Rh₃Zn [Imm2] ((100)-plane biaxial strain: +1.5%) was studied in PET-MAD-S 1.6 (machine-learned potential), where its volume per atom equals 13.9 A^3/atom.